{"formula": "amorphous InGaZnO4", "case": "O atom (bonded to 1 In, 1 Ga and 2 Zn; 3.38 Å from the defect) at an O vacancy holding one H (charge -1; as H on metal; the missing O was bonded to 1 In, 1 Ga and 1 Zn; nearest metals In at 1.9 Å, Ga at 2.1 Å, Zn at 2.1 Å, Ga at 2.8 Å and Ga at 3.2 Å)", "xc": "HSE06 on r2SCAN geometries", "remark": "such values missed their lab check; a learned potential made the glass; it may ionize in a larger cell; metals trap two of the electrons, and in HSE06 such forms are almost never as stable as charge +1", "quadrupole coupling C_Q of ¹⁷O [MHz]": -2.24}